Simulation summary

compound; space group; system; method; result
zinc citrate dihydrate (C12H14O16Zn3); P-1; (100) slab, ZnO-terminated, with H beneath; r²SCAN+rVV10; "offset of occupied surface levels above the VB edge 0.31 eV; mean in-plane tensile surface stress 0.1 N/m"
Ca3SeS2; P-3m1; (10-11) slab, terminated by a half layer of Se, with Ca beneath; r2SCAN meta-GGA; "offset of occupied surface levels above the VB edge 0.27 eV; mean in-plane tensile surface stress 0.4 N/m"
cesium tetrachlorogallate (CsGaCl4); Pnma; (100) slab, Cl-terminated, with Cs beneath; r²SCAN+rVV10; "offset of occupied surface levels above the VB edge 0.32 eV; mean in-plane tensile surface stress 0.1 N/m"
KAuS5; Ibam; (010) surface, ending in half a plane of K over AuS2; r2SCAN meta-GGA; "offset of occupied surface levels above the VB edge 0.18 eV; mean in-plane tensile surface stress -0.1 N/m"
KMnO4; Pnma; (210) surface, ending in O over O and KMnO2; r2SCAN meta-GGA; "offset of occupied surface levels above the VB edge 0.27 eV; mean in-plane tensile surface stress 0.4 N/m"
strontium orthoborate (Sr3(BO3)2); R-3c; (0001) slab, BO3-terminated, with 3 Sr beneath; r2SCAN meta-GGA; "offset of occupied surface levels above the VB edge 0.28 eV; mean in-plane tensile surface stress -0.2 N/m"
palladium pyrophosphate (Pd2P2O7); C2/c; (001) slab, terminated by a half layer of Pd, with 2 O beneath; r2SCAN meta-GGA; "offset of occupied surface levels above the VB edge 0.17 eV; energy of the lowest unoccupied surface state below the CBM 0.12 eV; mean in-plane tensile surface stress 0.2 N/m"
Sr3MoO6; P21/c; (10-1) surface, ending in O over O, O and Sr; r2SCAN meta-GGA; "offset of occupied surface levels above the VB edge 0.84 eV; mean in-plane tensile surface stress 1.8 N/m"